With r2SCAN, we obtain for N-doped amorphous In-Ga-O (one N_O, In:Ga = 1:5) (O site, originally CN = 3 with r(O–Ga) = 1.85, 1.86 Å and r(O–In) = 2.18 Å) (remark: a learned potential made the glass; not checked against measurements, and a related check on crystals missed; a single hole may be bound too weakly; one site in one model) a charge-state transition level (+/0) under the CBM of 0.54 eV, a charge-state transition level (0/−) under the CBM of 0.32 eV, a charge-state transition level (+/0) referenced to the VBM of 1.14 eV and a charge-state transition level (0/−) referenced to the VBM of 1.36 eV.
With r2SCAN, we obtain for a V_O–2H complex near the a-SiO₂/a-InGaZnO₄ interface in model 2 (at a depth of 5.7 Å in amorphous SiO₂ from interface 1) (remark: one site in one model; the passivant doesn't stay bonded at the defect; includes a wider rearrangement of the stack; its depth differs with its charge; the same calculation in HSE06 missed its lab check) a Fermi level above the amorphous InGaZnO₄ VBM at which charge states +4 and 0 have equal formation energy of 0.76 eV.
With ωB97M-V//ωB97X-D3(BJ), we obtain for the dissociative attachment of a free electron to GeBrI₂ (gas phase, products GeBrI⁻ and I) (remark: not checked against measurements) a thermodynamic energy threshold E_thr at 0 K of -0.90 eV.
Calculations on the band of the O-H stretch of weakly hydrogen-bonded OH bonded to Si (one mode per cell) at the reacting site before the step O-H* + Ru(EtCp)(dmpd) → O-Ru(EtCp)* + Hdmpd (dmpd = 2,4-dimethylpentadienyl) on Q³ α-cristobalite SiO₂(101) surface (4.9 SiOH nm⁻²) (1.6 nm² supercell) with PBEsol (remark: such values missed their lab check in r2SCAN+rVV10) yield a harmonic frequency ω of 3493 1/cm.
Calculations on amorphous Ru₇₀Ta₃₀ with one Ru atom replaced by Al (site average) with r2SCAN (remark: not checked against measurements; a learned potential made the glass; sites were chosen for an easy hop of the host's atom) yield a defect-pair binding energy with a neighbouring V_Ru (positive: attractive, negative: repulsive) of 0.15 eV and a barrier to jump into a neighbouring Ru vacancy of 0.26 eV.
With r2SCAN molecular dynamics, we obtain for one impact of a neutral 6.8 eV Xe atom on bare (111) face of Pt (incidence angle 45° from the surface normal, impact parameters 1.53 and 1.54 Å to two top-layer Pt atoms, slab at 0 K, depth measured from the topmost host atom, positive inward) (remark: one trajectory, not a mean) a kinetic energy of the substrate at t = 1.3 fs of 0.00 eV, a kinetic energy of the substrate at t = 24 fs of 0.00 eV, a kinetic energy of the substrate at t = 44.4 fs of 0.00 eV, a kinetic energy of the substrate at t = 64.9 fs of 0.00 eV, a kinetic energy of the substrate at t = 85.6 fs of 0.01 eV and a kinetic energy of the substrate at t = 107.6 fs of 0.14 eV.
With HSE06 + transition-state theory with a kT/h prefactor, we obtain for near-interface oxygen vacancy in a-Al₂O₃/a-InGaZnO₄ (2.4 Å into the amorphous InGaZnO4 from interface 1, total charge +1, reaction: H in the O vacancy → the vacancy + H on a nearby anion) (remark: one path at one site in one model; the reactants have a lower arrangement; not checked against measurements) a common logarithm of the forward rate coefficient in s⁻¹, with zero-point correction, at 125 °C of -3.0 and a common logarithm of the forward rate coefficient in s⁻¹, with zero-point correction, at 400 °C of 3.8.
With PBE0-D3(BJ)/SMD//B3LYP-D4, we obtain for the aqueous reaction Si(NHSiH₃)₂(NH₂)-NH₂ + F⁻ (Si–N cleavage, SiN_x cluster model) (explicit solvation by 3 further H2O, 1 mol dm⁻³ etchant, by an associative mechanism) (remark: this method missed its lab check; ωB97M-V's Si-N barriers are far below those from measured etch rates) an activation free energy at 25 °C (largest rise from the reactants or any earlier minimum) of 60.7 kJ/mol and a log10 k (Eyring, per bond, k in s⁻¹, 25 °C, 1 M etchant) of 2.2.
With DD-RSH-CAM, we obtain for a substitutional H impurity in Si (elemental silicon) (remark: unreliable, as a larger cell changes the relaxation energy greatly; this method missed its lab check on levels) a lattice reorganization energy λ (h⁺ capture, initial q = -1) of 0.31 eV and an average phonon energy for hole capture in charge state -1 of 39 meV.
Calculations on (001)-oriented polar orthorhombic ZrO₂ (space group Pca2_1) between short-circuited (111)-oriented palladium electrodes (8 cation planes thick, fcc Pd strained to fit the film, abrupt single-domain model, polarization counted from cubic fluorite, planes counted from the interface that the polarization points away from) with r2SCAN+rVV10 (remark: not checked against measurements; the electrode is strained by up to 5.9%) yield a polar cation–anion off-centring along the film normal in cation layer 2 of 0.32 Å, a polar cation–anion off-centring along the film normal in cation layer 3 of 0.32 Å, a polar cation–anion off-centring along the film normal in cation layer 4 of 0.32 Å, a polar cation–anion off-centring along the film normal in cation layer 5 of 0.33 Å, a polar cation–anion off-centring along the film normal in cation layer 6 of 0.34 Å and a polar cation–anion off-centring along the film normal in cation layer 7 of 0.36 Å.
Calculations on [Cr(C₆H₅N₃)(H₂O)₅]³⁺ dissolved in water (octahedral, quartet, ligand bound by 1 ring N, protonated at ring N; ligand, in any protonation state: benzotriazole) with ωB97M-V/SMD//B3LYP-D4 with no outer waters yield a HOMO level of -9.521 eV, an E(LUMO) (may correspond to a diffuse state) of -0.645 eV, an implicit-solvent free energy of solvation of -1741.0 kJ/mol and a μ about the COM of 17.52 D.
With RPBE on rescaled rev-vdW-DF2 geometries, we obtain for F out-diffusion at the Al/Ir-terminated IrAl(110) surface (fluorine at 2.0 atoms per nm², moving from its lowest energy minimum at depths of 2.15 to 4.3 Å to its lowest at depths up to 2.15 Å) (remark: not checked against measurements) an overall activation energy (no ZPE) of 0.02 eV.
Calculations on an In atom (with a share of the trapped electrons; neighbours O at 2.02, 2.08, 2.13 and 2.44 Å; nearest metal Zn at 2.72 Å; 2.02 Å from the defect) at an O vacancy (charge 0; the missing O was bonded to 1 In and 3 Zn; nearest metals Zn at 1.5 Å, Zn at 1.6 Å, In at 2.0 Å, Zn at 3.1 Å and Ga at 3.6 Å) in a-In–Ga–Zn–O with cation ratio In:Ga:Zn = 2:1:2 with r2SCAN (remark: not checked against measurements; a learned potential made the glass; with the core hole its sign may differ) yield an In 1s binding energy shift in the initial-state approximation, relative to the In mean in the pristine film of 0.25 eV and a defect-induced initial-state shift in the In 1s binding energy of the same atom of 0.07 eV.
Calculations on an O atom (bonded to 1 In, 1 Ga and 1 Zn; 3.83 Å from the defect) at an O vacancy (charge +2; the missing O was bonded to 2 Ga and 1 Zn; nearest metals Ga at 2.3 Å, Zn at 2.4 Å, Ga at 2.4 Å, Ga at 3.1 Å and In at 3.5 Å) in glassy InGaZnO₄ with HSE06 on r2SCAN geometries (remark: such values missed their lab check; a learned potential made the glass) yield a nuclear quadrupole coupling constant C_Q of ¹⁷O of 5.51 MHz.
Calculations on gaseous Fe(acac) (name: (acetylacetonato)iron) with binary-encounter-Bethe (BEB) theory on Hartree-Fock orbitals with an ωB97M-V threshold (remark: not checked against measurements; Hartree-Fock's electronic state may differ from DFT's; a ground state's spin is unsure) yield a maximum total electron-impact ionization cross section of 16.6 Å² and a peak position of the electron-impact ionization cross section of 82 eV.
Calculations on gaseous CHFClI (name: chlorofluoroiodomethane) with ωB97M-V//ωB97X-D3(BJ) (remark: not checked against measurements) yield an EA_ad (anion is a loosely bound fragment complex) of 1.33 eV.